{"compound": "cuprite (cuprous oxide)", "method": "rigid-ion Morse (force field)", "lowest optical phonon at the zone centre (negative if imaginary) [cm⁻¹]": -32.32}
{"compound": "ZnV2Te4", "space_group": "C2/m", "method": "MACE-MPA-0 (machine-learned potential)", "lowest optical phonon at the zone centre (negative if imaginary) [cm⁻¹]": 34.78}